DFT results

- CoFeTaTi in F4̄3m, biaxially strained by -1% in the (001) plane: EAM (force field) mean atomic volume 13.9 A^3/atom
- CoNbRh₂ in P4/mmm: DFT-HSE06 mean atomic volume 13.4 A^3/atom
- Zn2VSe4 in I-4, +1.2% biaxial strain in the (001) plane: DFT-HSE06 maximum local spin moment 1.207 Bohr magnetons
- Al₄GaSiY₂ in Amm2: OFR2 computed energy gap 0.00 eV
- Al₂As₃In₄Sb₃ in P4̄m2, biaxially strained by -1.2% in the (001) plane: M08-HX (remark: doubtful) 589 nm extinction coefficient 0.000
- Sb₈Se₉ in R3̄m, biaxially strained by +1% in the (0001) plane: r2SCAN+D3(BJ) ΔE vs. the undeformed cell 1.463 meV/atom, average in-plane stress (tensile positive) 0.832 GPa
- Br₃PbTl in I4/mcm: LAK (remark: doubtful: it includes the strain energy of another functional's geometry) formation energy per atom -1.24 eV per atom
- S₄Te₂V₂W in P3m1: rev-vdW-DF2 computed energy gap 0.00 eV
- Li7NbO6 in R3, +2% biaxial strain in the (11-20) plane, other dimensions held: DFT-r2SCAN computed smallest direct gap 4.388 eV
- AlTiW₆ in R3̄m: DFT-r2SCAN density 15.59 g/cc, average nearest-neighbour interatomic distance 2.712 Å, cell parameter a 4.459 Å, c 21.86 Å, average Ti-site bond length (8 nearest neighbors) 2.718 Å
- LaMg₆Sc in P4/mmm: DFT-HSE06 density of states within about 0.2 eV of the Fermi energy 0.421 states/eV per atom
- ZnMnGe in P4/nmm: DFT-PBEsol (remark: not the ground state) polycrystalline transverse sound velocity 2.647 km/s, Debye temperature (elastic) 364.9 K
- Na₂O₆SZr in R3̄: DFT-PBEsol lowest zone-centre optic mode frequency (negative when imaginary) 44.77 cm^-1, average electronic part of the relative permittivity 4.292, direction-averaged n(0) 2.072, Δn (ne − no) 0.001
- Ga₄HgInTe₈ in P4̄2m: LAK density of states within about 0.4 eV of the Fermi energy 0.340 states/eV per atom
- FI₂La in R3m: rev-vdW-DF2 formation energy per atom -2.74 eV per atom
- CrV₄ in R3̄m, uniaxial strain ε = -1% along [0001]: BEEF-vdW density of states within about 0.2 eV of the Fermi energy 1.495 states/eV per atom, ΔE vs. the undeformed cell 0.599 meV/atom, uniaxial tensile stress (negative in compression) -1.123 GPa